r2SCAN+rVV10 gives ThAg3Br2Cl6 (C2/m, No. 12) a CIE L* of 37, an a* value of -2, a b* of -4 and a CIELAB chroma C* of 4. r2SCAN gives Rh3LaGeB (Cmcm, No. 63) a CIE L* of 75, an a* value of 2, a b* of 0.00 and a CIELAB chroma C* of 2.